When Al at the Zr position adjacent to H in an interstitial position in HfZrO4 (Pc, no. 7) (μ_tot(q = -1) = 1 μB, μ_tot(q = -2) = 0 μB, q = -2 in a metastable atomic configuration) is calculated with HSE (remark: one charge is never the lowest (negative U); such energies were too low in their lab check), the vertical photoionisation energy for electron release from charge state -2 is 1.06 eV.